Simulation summary

adsorbate-free α-Al₂O₃(0001), band of the Hf-Cl stretch of Cl bonded to Hf (mixed with the motion of the slab's own bonds; 2 modes per cell) at the reacting site after the step HfCl4 → HfCl3* + Cl*, 1.4 nm² cell by r2SCAN+rVV10 (remark: not checked against measurements; other bonds also changed, which the equation doesn't show; the product may have lower forms; less sure, as it couples to atoms that were held) -> IR band intensity per simulation cell (electric field along the surface normal) 20 km/mol
SiO₂/Si(001) (model 3), Si dangling bond (backed by three Si, a centre of the Pb family) near the interface, 0.9 Å into the Si from interface 1, total charge 0, reaction: Si-F → bare Si + F in a nearby bond by HSE06 + transition-state theory with a kT/h prefactor (remark: one path at one site in one model; more than one step, with one saddle converged; a lower spin state wasn't relaxed; not checked against measurements) -> log10(forward rate / 1 s⁻¹) at 125 °C -26.3, log10(forward rate / 1 s⁻¹) at 400 °C -10.1, log10 of the reverse rate per second at 125 °C -3.8, log10 of the reverse rate per second at 400 °C 3.3
Sb migration along the hcp Ru (11-22)[1-100] symmetric tilt GB by RPBE (remark: the same calculation in r2SCAN missed its lab check) -> relative energy of substitutional Sb, referenced to the most stable Sb state there 0.00 eV, energy of the Sb_Ru–v_Ru pair above the most favourable Sb configuration there 1.60 eV
hydroxylated monoclinic HfO2(-111), with 2.3 terminal OH and 2.3 bridging OH per nm², C atom (in C4FeO4; bonded to O and Fe; one of 4 alike) of the adsorbed product of the step Fe(CO)5 → Fe(CO)4* + CO, coverage 0.76 per nm² by HSE06 ΔSCF on r2SCAN+rVV10 geometries (remark: its lab check passed, but had no case like this; the product may have lower forms; less sure, as electrons probably drifted into a level that the hole pulls down) -> C 1s BE (vs. E_vac of the adsorbate-free surface, one-point calibration to experiment) 292.54 eV
reaction Ru(chd)(CO)2* → Ru(chd)(CO)* + CO* on Al/Ru-terminated RuAl(110), chd: 1,3-cyclohexadiene by harmonic transition-state theory on optB88-vdW//rev-vdW-DF2 (remark: the same calculation in rev-vdW-DF2 missed its lab check on barriers; no saddle was found on the path) -> log₁₀ of the forward rate constant k_f (s⁻¹) at 200 °C 11.6, log₁₀ of the forward rate constant k_f (s⁻¹) at 300 °C 12.0, log₁₀ of the forward rate constant k_f (s⁻¹) at 400 °C 12.3, log10 of the reverse rate coefficient in s⁻¹ per surface site at 300 °C, for unit coverages of the reacting species 10.1
GaN(0001), with NH2 on three in four of the top Ga atoms and NH3 on the rest, after adsorbing 1.9 HF per nm², 1.05 nm² cell by r2SCAN+rVV10 (remark: from a provisional projection; the polar slab has an unscreened field) -> arithmetic mean of the F-Ga ICOHP over added F atoms bonded to 1 Ga -6.04 eV, mean ICOBI per F–Ga bond, added F with 1 Ga neighbors 0.52
unmodified molybdenum (110), ordered monolayer of the carboxylic acid C12H25NO2 (R-COOH → RCOO* + ½ H2, R = 11-aminoundecyl), 4.77 molecules per nm², 1 per cell by BEEF-vdW on rev-vdW-DF2 geometries (remark: not checked against measurements) -> work function of the bare surface 4.79 eV
CH₂CCH(CH₂)O* + O* → CH₂CH(O)CCH* + OH* on Rh(100) by harmonic transition-state theory on RPBE//rev-vdW-DF2 (remark: a lower path, on which other bonds change too, may exist) -> log10(k_f/s⁻¹) at 200 °C, per site at unit coverages 2.2, log10(k_f/s⁻¹) at 300 °C, per site at unit coverages 4.0, log10(k_f/s⁻¹) at 400 °C, per site at unit coverages 5.3, log10 of the reverse rate coefficient in s⁻¹ per surface site at 300 °C, for unit coverages of the reacting species 0.0